Calculated properties

Formula & Space group & Functional & λ⟨ω²⟩ (r2SCAN, with any SOC correction) [meV²] & α²F-weighted log-average phonon energy from r2SCAN, including any correction for SOC [meV] \\
\hline
rhombohedral CaNb2CN2 & R-3m & r2SCAN & 515 & 32.8 \\